* gaseous SiCl3(Me-amd)⁺, doublet, cation of: trichloro(N,N'-dimethylacetamidinato)silane: ωB97X-D3(BJ) θ_min(Cl–Si–N) 87 degrees, largest Cl–Si–N bond angle 158 degrees, angle between two Si–N bonds 62 degrees